Formula; Space group; System; Theory; Result
trigonal Al3AsSb2(11-20) slab; P3m1, trigonal; 6.4 Å film; PBEsol; "mean distance to the nearest neighbour 2.559 Å; distance between the film's outermost nuclei 4.947 Å; shortest distance between two atoms 2.435 Å"
orthorhombic hafnium nickel germanide HfNiGe2(100) slab; Pmn21, orthorhombic; 3.9 Å film; PBEsol; "mean distance to the nearest neighbour 2.464 Å; distance between the film's outermost nuclei 2.931 Å; shortest distance between two atoms 2.405 Å"
Ni2In3; P-3m1; (0001) surface, 10.7 Å film; PBE; "mean distance to the nearest neighbour 2.664 Å; distance between the film's outermost nuclei 9.143 Å; shortest distance between two atoms 2.633 Å"
orthorhombic indium monoselenide(010) slab; Pnnm, orthorhombic; 11.1 Å film; PBE; "mean distance to the nearest neighbour 2.714 Å; distance between the film's outermost nuclei 8.145 Å; shortest distance between two atoms 2.710 Å"
tetragonal Mn-Au compound MnAu2(001) slab; I4/mmm, tetragonal; 4.3 Å film; PBEsol; "mean distance to the nearest neighbour 2.770 Å; distance between the film's outermost nuclei 2.882 Å; shortest distance between two atoms 2.770 Å"
tetragonal ordered GaSb0.5As0.5; P4mm, tetragonal; atomically thin sheet, 3 layers; PBE+D3(BJ); "mean distance to the nearest neighbour 2.659 Å; height between the outermost atoms 13.02 Å; mean spacing of the layers 4.858 Å"
InGa3AlAs5; Imm2; (010) surface, 4.1 Å film; PBEsol; "mean distance to the nearest neighbour 2.421 Å; distance between the film's outermost nuclei 3.324 Å; shortest distance between two atoms 2.393 Å"
In3Al2P5; R3m; (11-20) surface, 8.1 Å film; PBEsol; "mean distance to the nearest neighbour 2.428 Å; distance between the film's outermost nuclei 6.833 Å; shortest distance between two atoms 2.317 Å"
trigonal calcium cadmium phosphide CaCd2P2(11-20) slab; P-3m1, trigonal; 6.4 Å film; r2SCAN; "mean distance to the nearest neighbour 2.659 Å; distance between the film's outermost nuclei 4.583 Å; shortest distance between two atoms 2.593 Å"
monoclinic AlNbN2Br2; Pm, monoclinic; atomically thin sheet, 1 layer; PBE+D3(BJ); "mean distance to the nearest neighbour 2.190 Å; height between the outermost atoms 2.645 Å; lattice constant a 3.260 Å; lattice constant b 5.673 Å"
orthorhombic nickel aluminum antimonide Ni2AlSb(110) slab; Pmm2, orthorhombic; 4.8 Å film; PBE; "mean distance to the nearest neighbour 2.461 Å; distance between the film's outermost nuclei 3.165 Å; shortest distance between two atoms 2.371 Å"
fcc lithium(110) slab; -; 6.1 Å film; PBEsol; "mean distance to the nearest neighbour 2.996 Å; distance between the film's outermost nuclei 4.579 Å; shortest distance between two atoms 2.996 Å"